Calculated properties

Mg5In2 in #72, at the r2SCAN equilibrium geometry, lattice constants ordered c < a < b by LAK + Boltzmann transport with a constant mean free path (remark: the same calculation in r2SCAN missed its lab check) => apparent carrier concentration from the magnitude of the mean Hall coefficient at 295 K 37.4 ×10²² cm⁻³, μH(295 K) per nm of mean free path 0.110 cm2/V·s
D024 ZrPt3, cell and coordinates from the r²SCAN meta-GGA by LAK + Boltzmann transport with a constant mean free path (remark: the same calculation in r2SCAN missed its lab check; so anisotropic that a polycrystal's value can lie far from the mean) => apparent carrier concentration from the magnitude of the mean Hall coefficient at 295 K 1.37 ×10²² cm⁻³, μH(295 K) per nm of mean free path 0.774 cm2/V·s